Calculated properties

Iridium replacing aluminum in ordered Ga₀.₂₅Al₀.₇₅P (P4̄3m, no. 215) (ordered alloy) was studied in DD-RSH-CAM, where its shortest Ir–P bond length, q = -1 equals 2.33 angstrom, its off-centre displacement of the Ir atom at charge -1 equals 0.00 angstrom, its shortest Ir–P bond length, q = -2 equals 2.31 angstrom and its off-centre displacement of the Ir atom at charge -2 equals 0.16 angstrom.